{"formula": "HfPt₃S₈", "sg": "C2/m, #12", "xc": "HISS", "theoretical Eg (direct) [eV]": 2.286}